Simulation summary

HSE06 hybrid DFT run on monoclinic HfO2, Ba atom occupying a Hf lattice site (BaHf), in its lowest form at each charge (remark: not checked against measurements) finished: formation enthalpy change ΔHf of the defect (q = -2, EF = E_VBM) at -1.5% hydrostatic volumetric strain = 379 meV, formation enthalpy change ΔHf of the defect (q = -2, EF = E_VBM) at +1.5% hydrostatic volumetric strain = -405 meV, E_form(ε_biax = +2%) − E_form(ε_biax = 0), (001) plane, q = -2, EF = EV = -850 meV, change in defect formation energy at -1% strain under uniaxial stress along [100], charge state -2, Fermi level at the VBM = 188 meV, change in defect formation energy at +1% strain under uniaxial stress along [100], charge state -2, Fermi level at the VBM = -203 meV
HSE06 hybrid DFT run on 4H-SiC, P–O complex (PSi–OC), in its lowest form at each charge (remark: not checked against measurements) finished: formation enthalpy change ΔHf of the defect (q = +1, EF = E_VBM) at -1.5% hydrostatic volumetric strain = 12 meV, formation enthalpy change ΔHf of the defect (q = +1, EF = E_VBM) at +1.5% hydrostatic volumetric strain = -13 meV, E_form(ε_biax = -2%) − E_form(ε_biax = 0), (001) plane, q = +1, EF = EV = 201 meV, E_form(ε_biax = +2%) − E_form(ε_biax = 0), (001) plane, q = +1, EF = EV = -97 meV, formation enthalpy change of the defect in charge state +1 with uniaxial loading along [100] to -1% strain, preferred orientation, Fermi energy at the valence-band edge = -15 meV, formation enthalpy change of the defect in charge state +1 with uniaxial loading along [100] to +1% strain, preferred orientation, Fermi energy at the valence-band edge = -60 meV